DFT results

compound; case; method; remark; mean internuclear distance r of the bonds taking part in the stretch [Å]
amorphous SiO2 with 4.1 OH per nm²; "band of the Si-O stretch of OH bonded to Si (mixed with the bend of OH bonded to Si; motion of the slab's own bonds; the higher in wavenumber of 2 such; one mode per cell) at the reacting site after the step O-H* + HfCl4 → O-HfCl3* + HCl, 1.5 nm² cell"; rev-vdW-DF2; "one small patch, and a learned potential made the glass; the product may have lower forms"; 1.603
pristine Si(001)(2×1); band of the Ge-H stretch of GeH bonded to three Si (one mode per cell) at the reacting site after the step SiH3CH3(g) → SiH2CH3* + H* (at neighbouring atoms of two dimers in one row (bare Ge and bare Ge)), 2.4 nm² surface cell; rev-vdW-DF2; the product may have lower forms; 1.559